DFT-r2SCAN predicts that LiMnPd2 (Fm-3m) has a shear modulus G of 47 GPa and a modulus of elasticity of 124 GPa. r²SCAN+rVV10 gives BaRh2Sb2 (C2/c) a shear modulus G of 30 GPa and a modulus of elasticity of 77 GPa. r²SCAN+rVV10 predicts that WTeSe (P21/m) has a total magnetic moment per atom of 0.00 μB/atom. DFT-r2SCAN gives Ca2MoO4 (Pbca) (ISPIN = 1) a ΔE_f of -2.71 eV/atom. DFT-HSE06 predicts that Li8Sr3Ca3Si4N12 (P1) has a calculated minimum direct energy gap of 3.97 eV and a calculated band gap with SOC of 3.87 eV. DFT-r2SCAN predicts that Mo2CoAs3 (Pnma) has a shear modulus G of 83 GPa and a modulus of elasticity of 206 GPa. DFT-HSE06 predicts that La6Sc4Al5SiO23N (C2) has a calculated E_gap of 3.56 eV. r²SCAN+U+rVV10 gives the (001) facet of Mn3H13P7O17 (P1) a γ_surf of 0.06 J/m². DFT-r2SCAN gives ScV3O9 (C2/c) a bulk modulus of 34 GPa. DFT-r2SCAN predicts that Mg3B2N4 (Ccce) has a total magnetic moment per atom of 0.00 μB/atom. r²SCAN+U+rVV10 gives the (213) facet of TlCu2O4 (I41/a) a γ_surf of 1.43 J/m². DFT-r2SCAN gives TaPt5Be (P4/mmm) an average volume per atom of 14.8 Å^3/atom. HSE06+D3 predicts that K4ZnAs2 (R-3m) has a total magnetic moment per atom of 0.00 μB/atom. DFT-r2SCAN predicts that the (001) facet of W4B3 (C2/m) has a γ_surf of 2.90 J/m². DFT-r2SCAN gives LaNiSnH2 (P63/mmc) a calculated E_gap of 0.00 eV. DFT-r2SCAN gives La12Cu11Sb16 (P-4) a shear modulus G of 44 GPa and a modulus of elasticity of 110 GPa. DFT-r2SCAN gives Ag4Hg4V3O12(PO4) (C2) a shear modulus G of 12 GPa and a modulus of elasticity of 35 GPa. DFT-r2SCAN gives neutral V_N in Hf5BN4 (I4/m) (N-rich) a ΔE_f of 3.73 eV. DFT-r2SCAN predicts that K3BiO3 (I-43m) has a calculated E_gap of 3.36 eV. DFT-r2SCAN gives ferroelectric perovskite CdTiO3 (Pna21) a shear modulus G of 81 GPa and a modulus of elasticity of 209 GPa. In the lab, CdTiO3 (perovskite, Pnma) shows a shear modulus of 98 GPa (isotropic aggregate value). DFT-r2SCAN gives the (20-21) surface of NiAs-type PtSn (P63/mmc) an electron work function of 4.57 eV. r²SCANh predicts that KMo2O5 (Immm) has a calculated E_gap of 0.00 eV. DFT-r2SCAN predicts that ReNi23Si8 (P4/mmm) has a total magnetic moment per atom of 0.12 μB/atom. r²SCAN+rVV10 predicts that the (0001) facet of HgGa2Se2 (R-3m) has a γ_surf of 0.16 J/m². DFT-HSE06 predicts that SnNb2O6 (P3) has a calculated minimum direct energy gap of 3.13 eV and a calculated band gap with SOC of 2.68 eV. Experiment gives SnNb2O6 (C2/c) an optical gap of 2.3 eV (powder, diffuse reflectance). DFT-HSE06 gives BaAgAsS3 (P213) a calculated minimum direct energy gap of 3.64 eV. r²SCAN+rVV10 gives Mg3Hg4Te3 (P-43n) a calculated E_gap of 0.93 eV. DFT-r2SCAN gives the (20-23) surface of Nb9B2N8 (P-6m2) a γ_surf of 2.69 J/m². DFT-r2SCAN gives Al2O2(TeO3) (P-1) a ΔE_f of -2.39 eV/atom. r²SCAN+rVV10 gives Na5Bi6Te12 (P2/m) a total magnetic moment per atom of 0.00 μB/atom. DFT-r2SCAN predicts that Nb3Co3AlSnSb (Cm) has a ΔE_f of -0.36 eV/atom. HSE06 (on a learned potential's structures, which DFT didn't relax again where its forces were small, with any size correction from that potential's own relaxations, and in HSE06's lattice) gives Zn4B6O13 (I-43m) (ion: Cu, by: interstitial, directions: 1) a HSE06 migration barrier of interstitial Cu along the lowest-energy path of 1.70 eV.